First-principles data

According to DFT-PBEsol, ordered Sc₀.₅Ga₀.₅YN₂ (R-3m, No. 166) has a bulk modulus of 188 GPa.